Calculated properties

compound & space group & system & functional & remark & result \\
\hline
Ni$_2$Cu$_3$Al$_3$ & P-62m, no. 189 & neutral antisite Al on the Ni sublattice (AlNi), supercell of 24 atoms & DFT-LDA & - & average DOS within approximately ±0.4 eV of the Fermi level 0.225 states/eV per atom \\
SnGe3 & R-3m & Al substituting for Ge (site 3 of 3), 16.7% Al & DFT-LDA & - & average DOS within approximately ±0.4 eV of the Fermi level 0.216 states/eV per atom \\
MgCu$_3$S$_2$Te$_2$ & C2, no. 5 & - & r²SCAN & - & average DOS within approximately ±0.4 eV of the Fermi level 0.504 states/eV per atom \\
Pd$_2$Cu & I4/mmm, no. 139 & substitutional Ag impurity at the Cu site (AgCu), site fraction 1/9 & HISS & doubtful & average DOS within approximately ±0.4 eV of the Fermi level 0.398 states/eV per atom \\
TaRuSi & Pnma & neutral Ru-on-Ta antisite, 24-atom cell & GGA-PBEsol & - & average DOS within approximately ±0.4 eV of the Fermi level 0.564 states/eV per atom \\
Ag2ZnAlTe4 & I-4 & - & GGA-PBEsol & - & average DOS within approximately ±0.4 eV of the Fermi level 0.497 states/eV per atom \\
β-molybdenum diboride & - & substitutional Ti impurity at the Mo site (TiMo), site fraction 1/8 & GGA-PBEsol & - & average DOS within approximately ±0.4 eV of the Fermi level 0.285 states/eV per atom \\
Pt9Zn2In & P4/mmm & neutral Zn vacancy, 24-atom cell & optPBE-vdW & - & average DOS within approximately ±0.4 eV of the Fermi level 0.806 states/eV per atom \\
Mo$_6$SnSe$_8$ Chevrel phase & - & - & GGA-PBEsol & - & average DOS within approximately ±0.4 eV of the Fermi level 0.485 states/eV per atom \\
MnCo$_2$Si & P4/mmm, no. 123 & neutral vacancy on the Mn sublattice (VMn), supercell of 32 atoms & GGA-PBEsol & - & average DOS within approximately ±0.4 eV of the Fermi level 0.510 states/eV per atom; total spin magnetic moment of the cell 33.05 μB; maximum local spin moment 2.830 μB \\
CaZn & P6$_3$/mmc, no. 194 & substitutional Mg impurity at the Zn site (MgZn) (site 2 of 2), site fraction 1/16 & GGA-PBEsol & - & average DOS within approximately ±0.4 eV of the Fermi level 0.756 states/eV per atom \\
ZrTa3Nb4 & P4/mmm & neutral Ta vacancy (site 2 of 3), 32-atom cell & HSE03 & - & average DOS within approximately ±0.4 eV of the Fermi level 1.110 states/eV per atom \\
CoPt6Ni5 & P4/mmm & - & SOGGA & - & average DOS within approximately ±0.4 eV of the Fermi level 1.427 states/eV per atom; DOS spin polarization near E$_F$ -40.43 %; maximum local spin moment 1.953 μB \\
Ba2Pt5Au5 & Pmmm & Sr substituting for Ba (next to 6 Au and 12 Pt), 1 in 4 & AM05 & - & average DOS within approximately ±0.4 eV of the Fermi level 0.469 states/eV per atom \\
BaIrS2 & Cmcm & - & HSE & - & average DOS within approximately ±0.4 eV of the Fermi level 0.335 states/eV per atom \\
Fe$_3$Co$_7$ & P-6m2, no. 187 & - & HSE & - & average DOS within approximately ±0.4 eV of the Fermi level 0.425 states/eV per atom; DOS spin polarization near E$_F$ -47.08 %; maximum local spin moment 3.234 μB \\